DFT results

KTe [Pbam] (-0.8% biaxial strain in the (001) plane) was studied in DFT (PBEsol), where its lowest optical phonon at the zone centre (negative if imaginary) equals 14.42 cm⁻¹.

Within GFN1-xTB (tight binding), monoclinic Pb₅SnTe₆ [No. 12] (+1.5% equibiaxial strain in (100)) is found to have a lowest optical phonon at the zone centre (negative if imaginary) of 31.06 cm⁻¹.

PtS [P42/m] (+1.5% biaxial strain in the (001) plane) was studied in GFN1-xTB (tight binding), where its lowest optical phonon at the zone centre (negative if imaginary) equals 64.76 cm⁻¹.

tetragonal Mn₂CuGe [No. 123] was studied in N12, where its lowest optical phonon at the zone centre (negative if imaginary) equals 162.3 cm⁻¹.

monoclinic ordered RbGaSe₀.₅Te₁.₅ [No. 5] was studied in DFT (PBEsol), where its lowest optical phonon at the zone centre (negative if imaginary) equals 28.79 cm⁻¹, its mean electronic relative permittivity equals 6.555 and its long-wavelength refractive index (mean over directions) equals 2.560.

orthorhombic Ag₄Al [No. 71] (under 15 GPa pressure) was studied in PET-OMAD-S (machine-learned potential), where its lowest optical phonon at the zone centre (negative if imaginary) equals 72.67 cm⁻¹.

rhombohedral La₄Mg₃Ga [No. 166] was studied in DFT (PBEsol), where its lowest optical phonon at the zone centre (negative if imaginary) equals 65.89 cm⁻¹.

Within PET-OMat-S (machine-learned potential), Cs2Li2SSe [P4mm] is found to have a lowest optical phonon at the zone centre (negative if imaginary) of 53.83 cm⁻¹, a mean lattice thermal conductivity at 300 K of 0.883 W/(m K), a lattice thermal conductivity across the c axis at 300 K of 1.102 W/(m K), a lattice thermal conductivity along the c axis at 300 K of 0.444 W/(m K) and a mean lattice thermal conductivity at 300 K with a single isotope of each element of 0.886 W/(m K).